Calculated properties

formula  case  theory  remark  quadrupole coupling C_Q of ⁶⁷Zn [MHz]  field-gradient asymmetry η
InGaZnO4 (amorphous, quench rate = 3 K/ps)  Zn atom (bonded to 4 O; to 5 O without the defect; 3.33 Å from the defect) at an O vacancy holding two H (charge +2; as one H on metal and a hydroxyl; the missing O was bonded to 1 In, 1 Ga and 2 Zn; nearest metals Ga at 1.9 Å, Zn at 2.1 Å, Zn at 2.5 Å, In at 2.6 Å and Ga at 3.5 Å)  r²SCAN  such values missed their lab check; a learned potential made the glass; includes a lasting rearrangement of the glass  25.2  0.61